Computed values

We ran DD-PBE0 on HSE06 geometries on the Y-Y pair (Y_{Al}–Y_{Al}) in α-alumina (R-3c) (charge +2, spin 1, about C1 symmetry, nucleus: O with 3 Al at 1.87 to 2.02 Å, with the most spin) and found that its isotropic ¹⁷O hyperfine coupling a is -25.5 MHz, its axial ¹⁷O hyperfine coupling b (A∥ = a + 2b) is -58.1 MHz, its quadrupole coupling eQVzz/h of ¹⁷O is -12.7 MHz and its net spin on the atom (in its Voronoi cell) is 0.731 electrons.
When the Al-F pair (Al_{Zr}–F_{i}) in baddeleyite (zirconia) (charge -1, spin 1/2, about C1 symmetry, nucleus: O with 1 O at 2.07 Å and 3 Zr at 2.21 to 2.26 Å, part of the defect and with the most spin) is calculated with r2SCAN on HSE06 geometries (remark: this charge is never the stable one; in a test radical the isotropic part was over 25% off the all-electron value), the isotropic ¹⁷O hyperfine coupling a is -88.3 MHz and the axial ¹⁷O hyperfine coupling b (A∥ = a + 2b) is -94.5 MHz.
We ran DD-PBE0 on HSE06 geometries on In on Hf's site in HfO2 (Pca21) (charge +1, spin 1, about C1 symmetry, nucleus: O with 3 Hf at 2.11 to 2.25 Å and 1 O at 2.34 Å, 4.43 Å from the atom with the most spin) (remark: a lower, rearranged state exists; the electron may be partly the host's own) and found that its isotropic ¹⁷O hyperfine coupling a is -23.0 MHz, its axial ¹⁷O hyperfine coupling b (A∥ = a + 2b) is -33.0 MHz, its quadrupole coupling eQVzz/h of ¹⁷O is -5.79 MHz and its net spin on the atom (in its Voronoi cell) is 0.413 electrons.